DFT results

## substrate-free film of 26 cation planes cut parallel to (210) from a halite-type MgO crystal (Fm-3m), pristine surface
r2SCAN+rVV10 results
remark: this method missed its lab check
change from the bulk in the spacing between cation layers 13 and 14 (counted from the surface, mean of both faces): 0.0 %